First-principles data

| Compound | System | Theory | Remark | Fermi level at the +2/+1 charge-state crossover, relative to the monolayer WS2 VBM [eV] | Fermi level at the +2/0 charge-state crossover, relative to the monolayer WS2 VBM [eV] |
|---|---|---|---|---|---|
| O vacancy near the interface between amorphous HfO2 and monolayer WS2, HfO2 on top | site in the amorphous HfO2 film, 5.2 Å off interface 1, CN = 4 (Hf) | HISS | one site in one model; one charge is only metastable; includes a wider rearrangement of the stack; not converged with the cell's size; a lower structure may be missing; the same calculation in HSE06 missed its lab check | 4.07 | 3.20 |